Calculated properties

Compound; Space group; Theory; Result
titanium copper silicide Ti3Cu2Si3; Cmcm; PBE; "decomposition energy (negative if stable) 13 meV/atom; E_coh per atom 5.16 eV/atom; DOS(EF) 0.45 per eV per atom"
rubidium bismuth chloride Rb3BiCl6; Fm-3m; r2SCAN+rVV10; V/N 37.2 Å³ per atom
LiZnPO4; R3; r²SCAN; calculated lowest direct bandgap 4.92 eV
Sc-V-Bi compound ScVBi; I4/mmm; PBE; V/N 21.0 Å³ per atom
tantalum iridium boride TaIrB; Pnma; PBE; V/N 12.8 Å³ per atom
manganese molybdenum oxide MnMo2O7; P312; r2SCAN+U; "largest local moment 4.22 Bohr magnetons; Js 0.00 T; ferromagnetic stabilization energy relative to the lowest competing magnetic order -3 meV per magnetic atom"
γ-dicalcium germanate; -; DD-r2SCANH with spin-orbit coupling; difference between the lowest direct and fundamental band gaps (E_dir − Eg) in DD-r2SCANH 0.06 eV
barium aluminum oxide Ba2Al2O5; C2/m; r²SCAN; V/N 16.3 Å³ per atom